When the neutral As self-interstitial in tetragonal ZnMnAsO in P4mm, #99 (32-atom cell) is calculated with r2SCAN, the spin polarization P close to the Fermi level is 17.54 %, the net spin magnetic moment per cell is 0.958 Bohr magnetons and the largest atomic spin magnetic moment is 4.100 Bohr magnetons.

When a neutral Ba vacancy in BaIr in R-3m (28-atom cell) is calculated with r2SCAN, the spin polarization P close to the Fermi level is -12.63 % and the largest atomic spin magnetic moment is 0.634 Bohr magnetons.

When a neutral Fe-on-Ca antisite in Ca6FeN5 in P63/mcm (24-atom cell) is calculated with r2SCAN, the spin polarization P close to the Fermi level is 92.32 %, the net spin magnetic moment per cell is 10 Bohr magnetons and the largest atomic spin magnetic moment is 3.122 Bohr magnetons.

When trigonal Li₁₄Cu₂O₉ in P-3, #147 is calculated with r2SCAN, the spin polarization P close to the Fermi level is -91.70 % and the largest atomic spin magnetic moment is 0.600 Bohr magnetons.

We ran PBEsol on Pr2Fe2O3Se2 in I4/mmm and found that its spin polarization P close to the Fermi level is 69.38 % and its largest atomic spin magnetic moment is 2.804 Bohr magnetons.

When tetragonal Co₂PtNi (100) in I4/mmm, #139 (3.6 Å film) is calculated with WC, the spin polarization P close to the Fermi level is -78.27 % and the largest atomic spin magnetic moment is 2.014 Bohr magnetons.

We ran PBEsol on tetragonal Co₂TlSe₂ (101) in I4/mmm, #139 (3.6 Å film) (remark: doubtful) and found that its spin polarization P close to the Fermi level is -20.03 % and its largest atomic spin magnetic moment is 0.517 Bohr magnetons.

When hexagonal close-packed Ni (11-20) (4.9 Å film) is calculated with PBEsol, the spin polarization P close to the Fermi level is -86.81 % and the largest atomic spin magnetic moment is 0.788 Bohr magnetons.

When a (110)-oriented slab of Sc₂RuSn (about 9 Å thick (on the ordered crystal's own axes), with Fe for the outermost Ru) is calculated with HSE06, the spin polarization P close to the Fermi level is -7.42 % and the largest atomic spin magnetic moment is 2.805 Bohr magnetons.

We ran vdW-DF-C09 on Au at the vanadium position in spinel Mg₂VO₄ (1 in 4) (remark: doubtful) and found that its spin polarization P close to the Fermi level is 41.90 % and its net spin magnetic moment per cell is 0.743 Bohr magnetons.

When a neutral O vacancy (4-fold site) in CaFeO3 in Pnma (40-atom cell) is calculated with HSE06, the spin polarization P close to the Fermi level is 99.99 %, the net spin magnetic moment per cell is 34 Bohr magnetons and the largest atomic spin magnetic moment is 3.876 Bohr magnetons.

We ran PBEsol on Zn at the Cr position (site 2 of 3) in trigonal Cr₂Se₃ in P-31c, #163 (1 in 16) (remark: doubtful: the average over energy may be far from the value at the Fermi level itself, and can even change the other way) and found that its spin polarization P close to the Fermi level is 80.34 %.

We ran r2SCAN+rVV10 on Co at the vanadium position in tetragonal MnV₂O₄ in I4₁/amd, #141 (1 in 8) (remark: not the ground state) and found that its spin polarization P close to the Fermi level is 92.32 %, its net spin magnetic moment per cell is 36 Bohr magnetons and its largest atomic spin magnetic moment is 4.130 Bohr magnetons.

We ran PBEsol on As at the O position (site 1 of 2) in tetragonal Cu₄O₃ in I4₁/amd, #141 (1 in 12) and found that its spin polarization P close to the Fermi level is -0.25 %.

We ran HSE06 on Cu at the Ru position in trigonal Ba₃CaRu₂O₉ in P-3m1, #164 (16.7% Cu) and found that its spin polarization P close to the Fermi level is 96.04 %, its net spin magnetic moment per cell is 3 Bohr magnetons and its largest atomic spin magnetic moment is 1.699 Bohr magnetons.

We ran r2SCAN+rVV10 on Mn3TeO8 in C2/m (remark: not the ground state) and found that its spin polarization P close to the Fermi level is 96.94 %.

When a neutral Hg vacancy in cubic EuHg in Pm-3m, #221 (32-atom cell) is calculated with PBEsol, the spin polarization P close to the Fermi level is 79.97 %, the net spin magnetic moment per cell is 112.7 Bohr magnetons and the largest atomic spin magnetic moment is 6.874 Bohr magnetons.

When tetragonal HoAu₂ (001) in I4/mmm, #139 (4.5 Å film) is calculated with PBEsol+U, the spin polarization P close to the Fermi level is -90.31 % and the largest atomic spin magnetic moment is 3.382 Bohr magnetons.

We ran PBEsol on tetragonal MnFePt₂Ni₁₂ in P4/mmm, #123 (remark: doubtful: the average over energy may be far from the value at the Fermi level itself, and can even change the other way) and found that its spin polarization P close to the Fermi level is -38.52 %.

We ran r2SCAN on rhombohedral Fe₃Ga₂ (10-11) in R-3m, #166 (4.2 Å film) (remark: doubtful) and found that its spin polarization P close to the Fermi level is -44.33 %.

When a sheet of VSb3Se8 in R-3m (1 layer) is calculated with r2SCAN+D3(BJ) (remark: doubtful), the spin polarization P close to the Fermi level is -1.31 %.

We ran PBEsol on a (101)-oriented slab of Cu₂Al₅ (about 8 Å thick, with Co for the outermost Cu) and found that its spin polarization P close to the Fermi level is -31.50 %.

When tetragonal Zr₂MnRh (110) in P4/mmm, #123 (6.8 Å film) is calculated with HSE06, the spin polarization P close to the Fermi level is -35.17 % and the largest atomic spin magnetic moment is 3.762 Bohr magnetons.

When trigonal Sr₃Mn₂NiO₉ in P-3m1, #164 is calculated with r2SCAN, the spin polarization P close to the Fermi level is 26.06 % and the largest atomic spin magnetic moment is 2.646 Bohr magnetons.